Computed values

GAM gives ZrPt3B in Pm-3m (remark: doubtful: the cell is unstable against strain in DFT) a bulk modulus K of 201 GPa.